SrRhPdSnSb (P4/nmm)
functional: r²SCAN
number of electrons in occupied 4d states per Rh atom: 8.6
Rh 4d-band center vs. E$_{F}$ (occupied states): -2.35 eV
number of electrons in occupied 4d states per Pd atom: 9.4
Pd 4d-band center vs. E$_{F}$ (occupied states): -3.08 eV
number of electrons in occupied 5s states per Sn atom: 1.4
Sn 5s-band center vs. E$_{F}$ (occupied states): -7.72 eV

Ba$_{2}$NbVO$_{6}$ (I4/mmm)
functional: r2SCAN+U
number of electrons in occupied 5p states per Ba atom: 5.9
occupied Ba 5p band center relative to the valence band maximum: -11.66 eV
number of electrons in occupied 4d states per Nb atom: 2.6
occupied Nb 4d band center relative to the valence band maximum: -4.84 eV
number of electrons in occupied 3d states per V atom: 3.1
occupied V 3d band center relative to the valence band maximum: -2.23 eV

Ni$_{6}$GaSn (P4/mmm)
functional: r²SCAN
number of electrons in occupied 3d states per Ni atom: 8.9
Ni 3d-band center vs. E$_{F}$ (occupied states): -1.88 eV
number of electrons in occupied 4s states per Ga atom: 1.3
Ga 4s-band center vs. E$_{F}$ (occupied states): -7.34 eV
number of electrons in occupied 4p states per Ga atom: 2.5
Ga 4p-band center vs. E$_{F}$ (occupied states): -4.29 eV

ZrNi15Ge4 (P4/mmm)
functional: r²SCAN
number of electrons in occupied 4p states per Ge atom: 3.0
Ge 4p-band center vs. E$_{F}$ (occupied states): -4.95 eV

CsH2Te (Cmcm)
functional: r2SCAN+rVV10
number of electrons in occupied 5p states per Te atom: 4.7
Te 5p-band center vs. E$_{F}$ (occupied states): -2.45 eV

TiPdCuAl (F-43m)
functional: r²SCAN
number of electrons in occupied 3p states per Al atom: 2.7
Al 3p-band center vs. E$_{F}$ (occupied states): -3.27 eV

LaInAl (P$\bar{6}$m2)
functional: r²SCAN
number of electrons in occupied 5d states per La atom: 2.0
La 5d-band center vs. E$_{F}$ (occupied states): -1.50 eV
number of electrons in occupied 4f states per La atom: 0.1
La 4f-band center vs. E$_{F}$ (occupied states): -1.28 eV
number of electrons in occupied 5s states per In atom: 1.0
In 5s-band center vs. E$_{F}$ (occupied states): -6.12 eV

HfAs2 (P4/nmm)
functional: r²SCAN
number of electrons in occupied 5d states per Hf atom: 3.0
Hf 5d-band center vs. E$_{F}$ (occupied states): -3.29 eV
number of electrons in occupied 4s states per As atom: 1.6
As 4s-band center vs. E$_{F}$ (occupied states): -11.09 eV
number of electrons in occupied 4p states per As atom: 3.5
As 4p-band center vs. E$_{F}$ (occupied states): -3.50 eV

Sr$_{2}$Rh$_{12}$Si$_{7}$ (P$\bar{6}$)
functional: r²SCAN
number of electrons in occupied 4d states per Rh atom: 8.4
Rh 4d-band center vs. E$_{F}$ (occupied states): -2.84 eV
number of electrons in occupied 3p states per Si atom: 2.7
Si 3p-band center vs. E$_{F}$ (occupied states): -4.04 eV

α-VTeO$_{4}$
functional: r2SCAN+U+rVV10
number of electrons in occupied 2p states per O atom: 4.9
occupied O 2p band center relative to the valence band maximum: -4.09 eV

Ag$_{4}$AuZn$_{4}$ (I4/mmm)
functional: r²SCAN
number of electrons in occupied 4d states per Ag atom: 9.9
Ag 4d-band center vs. E$_{F}$ (occupied states): -5.21 eV
number of electrons in occupied 5d states per Au atom: 9.8
Au 5d-band center vs. E$_{F}$ (occupied states): -4.77 eV
number of electrons in occupied 3d states per Zn atom: 10
Zn 3d-band center vs. E$_{F}$ (occupied states): -7.78 eV

Zr$_{6}$CoAs$_{2}$ (P$\bar{6}$2m)
functional: r²SCAN
number of electrons in occupied 4d states per Zr atom: 3.1
Zr 4d-band center vs. E$_{F}$ (occupied states): -1.77 eV
number of electrons in occupied 3d states per Co atom: 7.8
Co 3d-band center vs. E$_{F}$ (occupied states): -2.01 eV
number of electrons in occupied 4s states per As atom: 1.5
As 4s-band center vs. E$_{F}$ (occupied states): -11.63 eV